{"compound": "Ru(0001), with a quarter layer of O in hcp hollows (2×2)", "system": "surface Ru atom (bonded to 9 Ru, and to Cl of the adsorbate; 1.2 Å below the adsorbate-free surface's top heavy atom; one of 2 alike) beside intact adsorbed TaCl5, coverage 0.99 per nm²", "method": "r2SCAN+rVV10", "shortest bond length Ru-Ru [Å]": 2.59, "longest bond length Ru-Ru [Å]": 2.73, "bond length Ru-Cl (to the adsorbate) [Å]": 2.49}